Computed values

Nb$_6$C$_3$N (space group No. 146), neutral C vacancy (site 2 of 3), supercell size: 40 atoms, reference: pure elements / vdW-DF-cx (remark: doubtful: it includes the strain energy of another functional's geometry) / formation enthalpy 1.7 eV
ZnCdMgSe$_3$ (space group No. 8), neutral Mg vacancy, supercell size: 36 atoms, reference: pure elements / DFT-PBEsol (remark: doubtful) / formation enthalpy 4.7 eV
Au$_4$RhBa$_8$ (space group No. 166), neutral Au vacancy (site 1 of 2), supercell size: 26 atoms, reference: pure elements / hybrid DFT (HSE06) (remark: doubtful: it includes the strain energy of another functional's geometry) / formation enthalpy 0.8 eV
Ni5GaSe8 (space group I-4m2), neutral Ni vacancy (6-fold site), 28-atom cell, from the pure elements / DFT (LDA) (remark: doubtful: it includes the strain energy of another functional's geometry) / formation enthalpy 1.6 eV